compound & space group & system & functional & result \\
\hline
Ge2SSe & #166 & - & r2SCAN+rVV10 & lowest zone-center optical phonon frequency (negative if imaginary) -123.7 1/cm \\
cubic perovskite BaTiO3 & - & -1.6% [110] uniaxial strain & rigid-ion Morse (force field) & lowest zone-center optical phonon frequency (negative if imaginary) 189.8 1/cm \\
RhCuAl2 & #123 & -2% isotropic strain within the (001) plane & PET-OMAD-S (machine-learned potential) & lowest zone-center optical phonon frequency (negative if imaginary) 133.1 1/cm \\
CaPd2P2 & #139 & +2% isotropic strain within the (001) plane & PET-OMat-S (machine-learned potential) & lowest zone-center optical phonon frequency (negative if imaginary) 71.71 1/cm \\
SnGe3 & P-3m1 & +4.5% biaxial strain in the (0001) plane, other dimensions held & PBE & lowest zone-center optical phonon frequency (negative if imaginary) 37.84 1/cm \\
Ba4Se3O & Pm-3m & - & PBE & lowest zone-center optical phonon frequency (negative if imaginary) -154.2 1/cm; average high-frequency dielectric constant 5.193; long-wavelength refractive index n∞ averaged over polarisation directions 2.279; double refraction (ne − no) 0.000 \\
TiNbRu2 & #225 & at 15 GPa & PBEsol & lowest zone-center optical phonon frequency (negative if imaginary) 203.2 1/cm \\
InGaTe2 & I4/mcm & +1.2% biaxial strain in the (001) plane & CHGNet 0.3.0 (machine-learned potential) & lowest zone-center optical phonon frequency (negative if imaginary) -33.37 1/cm \\
CoPtNi2 & #47 & - & EAM (force field) & lowest zone-center optical phonon frequency (negative if imaginary) 89.57 1/cm \\
GdOBr & #129 & -1% isotropic strain within the (001) plane & SevenNet-l3i5+D3(BJ) (machine-learned potential) & lowest zone-center optical phonon frequency (negative if imaginary) 72.20 1/cm \\
In2GaP2Sb & #156 & - & PBEsol & lowest zone-center optical phonon frequency (negative if imaginary) 42.89 1/cm \\
InLi7O4 & #47 & - & MACE-MPA-0 (machine-learned potential) & lowest zone-center optical phonon frequency (negative if imaginary) -46.02 1/cm \\